First-principles data

Compound, Space group, Case, Theory, Result
TaHfS2Se2, "Cm, #8", "bismuth substitutional on selenium (next to 3 Ta), 1 in 12", rVV10, density of states within about 0.4 eV of the Fermi level 0.378 states/eV per atom
PtU2C2, "I4/mmm, #139", "neutral missing platinum atom, 25-atom cell", r2SCAN meta-GGA, density of states within about 0.4 eV of the Fermi level 1.101 states/eV per atom; spin polarisation near the Fermi level 63.76 %; net spin moment of the cell 15.82 μB; largest spin moment on one atom 1.329 μB
ScNi4Ga, F-43m, "Au substituting for Ni, 1 in 16", HSE06 hybrid DFT, density of states within about 0.4 eV of the Fermi level 0.514 states/eV per atom
VNbC, "P3m1, #156", "phosphorus substitutional on carbon (next to 6 V), 1 in 12", rev-vdW-DF2, density of states within about 0.4 eV of the Fermi level 0.646 states/eV per atom
Al4Pt3Rh, "R3, #146", -, DFT (PBEsol), density of states within about 0.4 eV of the Fermi level 0.413 states/eV per atom
CaLa3Se4, Pm-3m, "neutral Se vacancy (next to 6 La), 32-atom cell", r2SCAN meta-GGA, density of states within about 0.4 eV of the Fermi level 0.526 states/eV per atom
Ga2In2IrSr, "Pmma, #51", -, BLYP, density of states within about 0.4 eV of the Fermi level 0.297 states/eV per atom
PtRh3, "P6_3/mmc, #194", "neutral missing rhodium atom, 24-atom cell", DFT (PBEsol), density of states within about 0.4 eV of the Fermi level 1.709 states/eV per atom
InNi3Mg2, "P6_3/mmc, #194", "neutral missing nickel atom, 36-atom cell", DFT (PBEsol), density of states within about 0.4 eV of the Fermi level 0.684 states/eV per atom
MnCrNb2, "Fm-3m, #225", "neutral antisite niobium on the chromium sublattice, 32-atom cell", DFT (PBEsol), density of states within about 0.4 eV of the Fermi level 0.778 states/eV per atom
Mo2Co3Si4, Imm2, -, DFT (PBEsol), density of states within about 0.4 eV of the Fermi level 0.678 states/eV per atom
Zr3Se2Te4, "P-3m1, #164", "bismuth substitutional on selenium, 1 in 8", r²SCAN+D3(BJ), density of states within about 0.4 eV of the Fermi level 0.263 states/eV per atom
Ni2Ta3Ru3, "P4mm, #99", -, r²SCAN+rVV10, density of states within about 0.4 eV of the Fermi level 1.007 states/eV per atom
Pt2CaB2C, "I4/mmm, #139", "neutral missing carbon atom, 30-atom cell", r²SCAN+SOC, density of states within about 0.4 eV of the Fermi level 0.183 states/eV per atom
Zn5Cu2Rh, "C2/m, #12", "neutral missing zinc atom (next to 4 Rh and 8 Zn), 32-atom cell", DFT (PBEsol), density of states within about 0.4 eV of the Fermi level 0.289 states/eV per atom
Cu3Ca2Ge, "P6_3/mmc, #194", "silicon substitutional on germanium, 1 in 6", HISS, density of states within about 0.4 eV of the Fermi level 0.325 states/eV per atom